DFT results

| crystal | symmetry | system | method | remark | result |
|---|---|---|---|---|---|
| B4RuU | #65 | - | r²SCAN-L | doubtful: it includes the strain energy of another functional's geometry | formation energy -0.52 eV atom⁻¹ |
| Al2Cu2Zn | #13 | Mg replacing Zn, site fraction 1/6 | HSE06 | doubtful: it includes the strain energy of another functional's geometry | energy of substitution 0.09 eV |